{"compound": "paramontroseite VO2", "space_group": "Pnma", "system": "+1.2% biaxial strain in the (010) plane", "method": "PBEsol+DMFT", "largest long-lived d-shell local moment in the paramagnetic state [μ_B]": 0.715, "max. instantaneous d moment [μ_B]": 1.586, "quasiparticle mass enhancement": 2.158}